DFT results

Formula & Space group & Theory & Remark & Energy of mixing from SrNiSn3 and SrNiIn3 in the I4mm structure [meV/atom] \\
\hline
Sr2Ni2In5Sn & C2 & GGA-PBEsol & doubtful & -11.31 \\